Computed values

C6H8Cl2CuN4 (P-1); r²SCAN+rVV10; elastic constant (C24) 8.3 GPa; elastic constant (C25) -0.5 GPa; elastic constant (C26) 1.5 GPa; elastic constant (C34) 3.4 GPa; elastic constant (C35) -1.4 GPa; elastic constant (C36) -1.5 GPa